{"formula": "HfZr3O8", "sg": "I-42m", "xc": "at 1064 nm, r2SCAN carried to HSE06's gap by Miller's rule", "largest second-harmonic d coefficient for all-parallel polarisations at a fundamental wavelength of 1064 nm [pm/V]": 0.47, "orientationally averaged second-order non-linear coefficient d for a 1064 nm pump [pm/V]": 0.35, "squared phase-matched non-linear coefficient over refractive index cubed at 1064 nm [pm²/V²]": 0.01}
{"formula": "potassium tetraperoxotantalate", "sg": "#121", "xc": "at 1064 nm, r2SCAN carried to HSE06's gap by Miller's rule", "largest second-harmonic d coefficient for all-parallel polarisations at a fundamental wavelength of 1064 nm [pm/V]": 0.33, "orientationally averaged second-order non-linear coefficient d for a 1064 nm pump [pm/V]": 0.24, "squared phase-matched non-linear coefficient over refractive index cubed at 1064 nm [pm²/V²]": 0.01}